{"compound": "Ir2AuSn4", "space_group": "R-3m, #166", "method": "r2SCAN", "absorption of a small sphere in water (400 to 700 nm) [μm²/μm³]": 15, "absorption of a small sphere in water (700 to 1350 nm) [μm²/μm³]": 6.5}
{"compound": "ZrPtAl2", "space_group": "Cmcm, #63", "method": "r2SCAN", "absorption of a small sphere in water (400 to 700 nm) [μm²/μm³]": 15, "absorption of a small sphere in water (700 to 1350 nm) [μm²/μm³]": 4.5}
{"compound": "SrMo4O12", "space_group": "Im-3m", "method": "r2SCAN+U", "absorption of a small sphere in water (400 to 700 nm) [μm²/μm³]": 3.1, "absorption of a small sphere in water (700 to 1350 nm) [μm²/μm³]": 34}
{"compound": "Sr2ScIr4Ge3", "space_group": "P-4m2", "method": "r2SCAN", "absorption of a small sphere in water (400 to 700 nm) [μm²/μm³]": 14, "absorption of a small sphere in water (700 to 1350 nm) [μm²/μm³]": 6.0}
{"compound": "Sr2MgIr2", "space_group": "Immm, #71", "method": "r2SCAN", "absorption of a small sphere in water (400 to 700 nm) [μm²/μm³]": 18, "absorption of a small sphere in water (700 to 1350 nm) [μm²/μm³]": 6.6}
{"compound": "Ba2MgZn2", "space_group": "C2/c, #15", "method": "r2SCAN", "absorption of a small sphere in water (400 to 700 nm) [μm²/μm³]": 33, "absorption of a small sphere in water (700 to 1350 nm) [μm²/μm³]": 5.2}
{"compound": "La3YAg4", "space_group": "P4/mmm, #123", "method": "r2SCAN", "absorption of a small sphere in water (400 to 700 nm) [μm²/μm³]": 28, "absorption of a small sphere in water (700 to 1350 nm) [μm²/μm³]": 7.4}
{"compound": "Ti2Sn", "space_group": "I4/mmm, #139", "method": "r2SCAN", "absorption of a small sphere in water (400 to 700 nm) [μm²/μm³]": 14, "absorption of a small sphere in water (700 to 1350 nm) [μm²/μm³]": 4.3}